compound; system; functional; remark; result
amorphous 3:2:1 indium-gallium-zinc oxide; "O atom (bonded to 1 In, 1 Ga and 1 Zn; 3.71 Å from the defect) at interstitial H (charge -1; as H on metal; nearest metals In at 1.8 Å, Ga at 1.9 Å, Ga at 2.3 Å, In at 2.6 Å and Ga at 3.7 Å)"; DFT (r2SCAN); "such values missed their lab check; a learned potential made the glass; usually not the lowest form at this charge; includes a lasting rearrangement of the glass"; "¹⁷O NMR quadrupolar coupling parameter C_Q 2.26 MHz; η_Q 0.39"
amorphous indium-gallium oxide (1:2 In:Ga); O atom (bonded to 3 Ga at 1.87 to 1.91 Å), defect-free quenched configuration #5; HSE06 on r2SCAN geometries; "such values missed their lab check; a learned potential made the glass"; ¹⁷O NMR quadrupolar coupling parameter C_Q 5.95 MHz
amorphous 2:1:3 indium-gallium-zinc oxide; O atom (bonded to 1 In and 2 Zn at 1.88 to 2.04 Å), defect-free quenched configuration #5; HSE06 on r2SCAN geometries; "such values missed their lab check; a learned potential made the glass"; ¹⁷O NMR quadrupolar coupling parameter C_Q 5.04 MHz
amorphous indium-zinc oxide (2:1 In:Zn); O atom (bonded to 4 In at 2.14 to 2.27 Å), defect-free quenched configuration #5; DFT (r2SCAN); "such values missed their lab check; a learned potential made the glass"; "¹⁷O NMR quadrupolar coupling parameter C_Q 1.57 MHz; η_Q 0.84"